Computed values

[HSE06 on r2SCAN geometries] N-substituted GaAs (F-43m, 3.12% N occupancy on the As site, 6.9×10²⁰ cm⁻³), periodic array of neutral dopants, at the undoped r2SCAN lattice, no spin-orbit coupling (remark: not checked against measurements): shift on doping of the lowest level into which the conduction band edge splits = -0.570 eV, spectral weight of the lowest level into which the conduction band edge splits = 58 %, shift on doping of the second-lowest level into which the conduction band edge splits = 0.293 eV, spectral weight of the second-lowest level into which the conduction band edge splits = 33 %
[r²SCAN] an extra Sn atom in amorphous Ta36Si14N50, relaxed from the largest voids, mean over sites (remark: a learned potential made the glass): Bader charge of Sn (at the easiest hop's saddle) = 0.73 e, Bader volume of Sn (at the easiest hop's saddle) = 19.6 Å³, magnetic moment of Sn (at the easiest hop's saddle) = 0.0 μB, distance from Sn to its nearest atom (at the easiest hop's saddle) = 2.14 Å
[LAK on r2SCAN geometries] amorphous In-Zn mixed oxide with a molar In-to-Zn ratio of 2:1, In atom (bonded to 6 O; 4.00 Å from the defect) at an O vacancy holding one H (charge -1; as H on metal; the missing O was bonded to 3 In and 1 Zn; nearest metals In at 1.8 Å, In at 2.0 Å, Zn at 2.1 Å, In at 3.2 Å and In at 3.4 Å) (remark: such values missed their lab check, which had only other elements; a learned potential made the glass; it may ionize in a larger cell; metals trap two of the electrons, and in HSE06 such forms are almost never as stable as charge +1; includes a lasting rearrangement of the glass): quadrupole coupling C_Q of ¹¹⁵In = -151 MHz
[B3LYP-D4/C-PCM] HF-mediated Ge–Si bond scission in the SiGe model cluster Ge(OH)3-SiH3 in water, 3 further explicit waters, etchant at 1 mol/L, associative path (remark: this method missed its lab check; ωB97M-V's barriers for Ge and SiGe are far above those from measured etch rates): Gibbs energy rise at 25 °C (between the two points that set ωB97M-V's barrier) = 182.9 kJ/mol
[r2SCAN+rVV10//rev-vdW-DF2] CH2OH* → HCHO* + H* on N/Ti-terminated TiN(100) (remark: the same calculation in rev-vdW-DF2 missed its lab check): activation barrier from the adsorbed reactant = 0.65 eV
[ωB97M-V//r2SCAN+rVV10] Ru(EtCp)2 adsorbed on Ge(100)-(2×1), with one H on each dimer atom, coverage 0.78 per nm², intact (remark: not checked against measurements): adsorption energy (negative if bound) = -0.78 eV
[r2SCAN-D4//ωB97X-D3(BJ)] gaseous Mo(O2CH)2⁻, sextet, rearranged, anion of: bis(formato)molybdenum (remark: a ground state's spin is unsure): electronic energy of the quartet relative to the sextet = 0.31 eV
[r²SCAN] non-crystalline InGaZnO4 formed by cooling at 270 kelvin per picosecond, O atom (bonded to 1 In, 1 Ga and 2 Zn; 2.48 Å from the defect) at interstitial H (charge -1; as a hydroxyl; nearest metals Zn at 2.4 Å, Zn at 2.5 Å, Ga at 2.5 Å, Zn at 2.9 Å and Zn at 3.1 Å) (remark: such values missed their lab check; a learned potential made the glass; metals trap two of the electrons, and in HSE06 such forms are almost never as stable as charge +1): quadrupole coupling C_Q of ¹⁷O = 2.49 MHz, field-gradient asymmetry η = 0.41
[r2SCAN on HSE06 geometries] Si (elemental silicon), Au-C pair (Au_Si–C_Si), charge 0, spin 1/2, about Cs symmetry, nucleus: Si with 4 Si at 2.35 to 2.38 Å, 7.63 Å from the atom with the most spin, mean of 2 alike: net spin on the atom (in its Voronoi cell) = 0.017 electrons
[B2GP-PLYP-D3(BJ)//ωB97X-D3(BJ)] gas-phase dissociative electron attachment e⁻ + 1-C6H12 → CH3CH2CH2CHCHCH2⁻ + H, parent molecule: 1-hexene (remark: not checked against measurements): thermochemical threshold energy at 0 K = 2.99 eV
[ωB97X-D3(BJ)] gaseous PMe3⁺, doublet, cation of: trimethylphosphine: Hirshfeld charge on the P atom = 0.48 e, Hirshfeld charge on each methyl ligand = 0.17 e, Hirshfeld spin population on the P atom = 0.72, Hirshfeld spin population on each methyl ligand = 0.09
[ωB97M(2)//PBE0-D3(BJ)] gas-phase reaction GaMe2(OtBu) → GaMe2(OH) + Me2C=CH2 (remark: not checked against measurements): activation enthalpy at 298 K (one step) = 251.4 kJ/mol
[scalar-relativistic r2SCAN] He–Os pair (neutral atoms, isolated), lowest electronic state found, spin-unrestricted (remark: spin-contaminated, so the true ground state's may differ): net number of unpaired spins (1.6 Å apart) = 2
[RPBE on rescaled PBEsol geometries] Co (cobalt metal) (P63/mmc), (1 1 -2 10) facet, unreconstructed, vicinal to (0001) (remark: not checked against measurements): work function = 4.3 eV
[r2SCAN+rVV10] initially bare amorphous HfO2, after adsorbing 2.5 HF per nm², reaction HF(g) → HF(surface, split or whole), 1.20 nm² cell (remark: not checked against measurements; a rebuilt layer, which a real surface needn't reach; one patch of a glass that a learned potential made): mean reaction energy (from zero up to this coverage) = -2.22 eV, mean reaction energy (from 0.8 per nm² up to this coverage) = -1.89 eV
[B2GP-PLYP-D3(BJ)//ωB97X-D3(BJ)] gas-phase dissociation ZnMe(NHMe) → ZnMe + NHMe (remark: not checked against measurements): bond dissociation energy at 0 K = 3.24 eV
[rev-vdW-DF2] bare Ta(110), ordered monolayer of the phosphonic acid C12H27O3P (R-PO(OH)2 → RPO3* + H2, R = dodecyl), 5.21 molecules per nm², 2 per cell (remark: this kind of calculation missed its lab check): monolayer thickness (from the uncoated surface's top atom to the molecules', not counting H) = 16.6 Å
[HSE06 ΔSCF] a-SiO2-coated a-InGaZnO4 (model structure 2), O atom (bonded to 1 H at 0.98 Å and 1 Si at 1.66 Å with an angle of 114°; bonded to the added H; 0.5 Å into the amorphous InGaZnO4 from the interface) at an O vacancy with added H (charge +3; 0.4 Å into the amorphous InGaZnO4 from the interface) in a stack (remark: atoms' shifts narrowly missed their lab check; one small model of the interface; includes a wider rearrangement of the stack; atoms move off their sites; the passivant doesn't stay bonded at the defect): core-level O 1s binding-energy shift (relative to the same atom without the defect) = 2.91 eV
[PBE0-D3(BJ)] the gas-phase reaction Ta(NtBu)F3 → Ta(NtBu)F2 + F: bond dissociation enthalpy at 298 K = 611.6 kJ/mol, reaction entropy at 298 K and 1 bar = 165 J/(mol K)
[PBEsol] cluster of 4 nickel atoms on an octahedrally coordinated (1T) HfS2 monolayer, lowest form found, unreacted with the surface (remark: the same calculation in r2SCAN+rVV10 missed its lab check): binding energy per atom against isolated adatoms (positive if bound) = -0.40 eV, energy to detach one atom as an isolated adatom = -0.50 eV, energy per atom relative to the bulk metal = 0.61 eV, binding energy per atom against free atoms (positive if bound) = 4.85 eV, energy to split into adsorbed clusters of 2 and 2 atoms = 0.23 eV
[ωB97X-D3(BJ)] gaseous Ti(vinyl)4⁻, doublet, anion of: tetravinyltitanium: zero-point energy = 4.394 eV
[ωB97M-V/SMD//B3LYP-D4] Ge–Si bond oxidation in GeH2(SiH3)-SiH3 (SiGe model cluster) by aqueous HO2⁻, no further explicit waters, etchant at 1 mol/L, multistep oxidation (remark: this method missed its lab check; with so few waters the separated reactants lie too high, so the etchant seems too reactive): Gibbs energy of the reactant complex relative to the separated reactants (25 °C) = 24.4 kJ/mol, Gibbs energy of the first transition state relative to the separated reactants (Si-O forms, 25 °C) = 27.0 kJ/mol, Gibbs energy of the intermediate relative to the separated reactants (with the bond whole, 25 °C) = -19.8 kJ/mol, Gibbs energy of the second transition state relative to the separated reactants (Ge-O forms, Ge-Si breaks and O-O breaks, 25 °C) = 13.2 kJ/mol, Gibbs energy of the product complex relative to the separated reactants (25 °C) = -427.1 kJ/mol
[scalar-relativistic r2SCAN] an isolated pair of neutral Ar and Ge atoms, lowest electronic state found: highest occupied orbital energy (0.2 Å apart) = -3.91 eV, highest occupied orbital energy (0.25 Å apart) = -4.09 eV, highest occupied orbital energy (0.3 Å apart) = -3.90 eV, highest occupied orbital energy (0.35 Å apart) = -5.49 eV, highest occupied orbital energy (0.4 Å apart) = -4.59 eV, highest occupied orbital energy (0.45 Å apart) = -3.11 eV
[r²SCAN] O vacancy with one H inside, in amorphous GaZnO (cation ratio Ga:Zn = 1:2), charge 0, with H bonded to Zn at 1.66 Å, Zn at 1.70 Å, and 2.62 Å from the nearest O (remark: a learned potential made the glass): Bader charge of H = -0.43 e